{"compound": "HfRh deposited on O-terminated diamond(001)", "method": "r²SCAN", "interfacial energy [J/m²]": -5.04}
{"compound": "MoTe2 on GeSe", "method": "r2SCAN+rVV10 with HSE06 band edges", "remark": "this method failed a lab check: barrier for holes", "band offset VBM(GeSe) − VBM(MoTe2) [eV]": 0.120}